* Ni3PdAl4Pb4 (space group P-43m): r²SCAN density of states N(E) averaged over approximately EF ± 0.4 eV 0.330 states/eV per atom
* SrNiSn2Ge (space group I4mm): r²SCAN+rVV10 density of states N(E) averaged over approximately EF ± 0.4 eV 0.309 states/eV per atom
* SrAl3Si (space group I4mm), neutral vacancy on the Si sublattice (VSi), 45-atom host supercell: r²SCAN+SOC density of states N(E) averaged over approximately EF ± 0.4 eV 0.327 states/eV per atom
* Fe2S3 (space group R-3c): GGA-PBEsol density of states N(E) averaged over approximately EF ± 0.4 eV 0.726 states/eV per atom
* β1-Cu3Al (space group Fm-3m), Sb-for-Al substitution (SbAl), 1 in every 8 substituted: WC density of states N(E) averaged over approximately EF ± 0.4 eV 0.268 states/eV per atom
* Ti3O4 (space group I4/mmm), N-for-O substitution (NO) (4-fold site), 1 in every 20 substituted: GFN1-xTB (tight binding) density of states N(E) averaged over approximately EF ± 0.4 eV 1.849 states/eV per atom
* Pt3Al (space group I4/mcm), Li-for-Al substitution (LiAl), dopant: Li, 25%: SG4 density of states N(E) averaged over approximately EF ± 0.4 eV 0.642 states/eV per atom
* Ti5Cu3Al2 (space group P3m1), neutral Al antisite on the Ti site (AlTi) (site 2 of 5), 40-atom host supercell: GGA-PBEsol density of states N(E) averaged over approximately EF ± 0.4 eV 0.799 states/eV per atom
* Ti2Ta (space group P21/m): SG4 density of states N(E) averaged over approximately EF ± 0.4 eV 1.436 states/eV per atom
* Zr11TiPdIn3 (space group P4mm): GGA-PBEsol density of states N(E) averaged over approximately EF ± 0.4 eV 1.042 states/eV per atom
* GdNi4Ge (space group Cmmm): r²SCAN density of states N(E) averaged over approximately EF ± 0.4 eV 0.635 states/eV per atom, spin polarization near the Fermi level 6.07 %, shear modulus (VRH average) 69.88 GPa, Hill Young's modulus EH 182.8 GPa, largest atomic spin magnetic moment 7.076 μB, isotropic Poisson ratio (VRH) 0.308
* Nb2AlC MAX phase (space group P63/mmc), F-for-C substitution (FC), 1 in every 8 substituted: r²SCAN density of states N(E) averaged over approximately EF ± 0.4 eV 0.328 states/eV per atom
* Ni3Fe (space group P63/mmc): r²SCAN density of states N(E) averaged over approximately EF ± 0.4 eV 0.634 states/eV per atom, spin polarization near the Fermi level -59.45 %, largest atomic spin magnetic moment 3.192 μB [observed: Ni3Fe (Cu3Au type (L1_2), Pm-3m): ordered moment 2.97 μB (for Fe, 298 K, neutron diffraction and magnetization)]
* YPd2Sn (space group P63/mmc), neutral Pd self-interstitial (Pd_i), 32-atom host supercell: SG4 density of states N(E) averaged over approximately EF ± 0.4 eV 0.509 states/eV per atom
* SrMg2AuGa (space group I4mm): GGA-PBEsol density of states N(E) averaged over approximately EF ± 0.4 eV 0.576 states/eV per atom
* In3S4 (space group Fd-3m): rMS-RPBEl density of states N(E) averaged over approximately EF ± 0.4 eV 0.335 states/eV per atom
* Pd2CuIn (space group P4/mmm), neutral B interstitial (B_i), 32-atom host supercell: HISS density of states N(E) averaged over approximately EF ± 0.4 eV 0.225 states/eV per atom
* GeSi4C4Sn (space group Cm): GFN1-xTB (tight binding) density of states N(E) averaged over approximately EF ± 0.4 eV 0.149 states/eV per atom
* Sn3Ge7Si2 (space group Cm), As-for-Ge substitution (AsGe) (site 3 of 7), 1 in every 21 substituted: GGA-PBEsol density of states N(E) averaged over approximately EF ± 0.4 eV 0.170 states/eV per atom
* ScCu4ZnAl2 (space group P4/mmm), Cd-for-Al substitution (CdAl) (8-fold site), 1 in every 8 substituted: vdW-DF-cx density of states N(E) averaged over approximately EF ± 0.4 eV 0.379 states/eV per atom
* Mg3Pt12Ag (space group P4/mmm), neutral vacancy on the Pt sublattice (VPt) (site 2 of 5), 32-atom host supercell: HISS density of states N(E) averaged over approximately EF ± 0.4 eV 0.560 states/eV per atom
* AcCoOsO6 (space group P312), neutral H interstitial (H_i), 27-atom host supercell: GGA-PBEsol density of states N(E) averaged over approximately EF ± 0.4 eV 0.454 states/eV per atom, spin polarization near the Fermi level 23.59 %, cell spin magnetic moment 5.857 μB, largest atomic spin magnetic moment 1.026 μB
* SrMgCu2 (space group P63/mmc), neutral vacancy on the Sr sublattice (VSr), 32-atom host supercell: HSEsol density of states N(E) averaged over approximately EF ± 0.4 eV 0.401 states/eV per atom
* ScNi2P2 (space group P-3m1), Zr-for-Sc substitution (ZrSc), 1 in every 6 substituted: AM05 density of states N(E) averaged over approximately EF ± 0.4 eV 0.700 states/eV per atom